Calculated properties

compound, space group, method, Hill shear modulus [GPa], E_Hill [GPa], elastic tensor component C11 [GPa], elastic tensor component C12 [GPa], elastic tensor component C13 [GPa], elastic tensor component C33 [GPa]
GaAl3As2Bi2, P3m1, PET-MAD-S 1.6 (machine-learned potential), 29.25, 74.02, 90.49, 35.30, 26.13, 118.1